Calculated properties

vdW-DF2 predicts that carbon diselenide [Pa3̄, No. 205] (pressurized to 1.5 GPa) has a min. optical phonon freq. at Γ (imag. as negative) of 30.24 cm⁻¹.